Calculated properties

vdW-DF3-opt1 run on LaRuPbSi (P2_1/m, #11) finished: calculated band gap Eg = 0.00 eV
HSE run on PbSc2ZrO6 (R32) finished: calculated band gap Eg = 3.52 eV
r²SCAN run on NbPd2Au (R-3m, #166), fixed VPd2Au cell finished: calculated band gap Eg = 0.00 eV
r2SCAN+D4 run on C16H15 (P-1, #2), under 2 GPa finished: calculated band gap Eg = 1.31 eV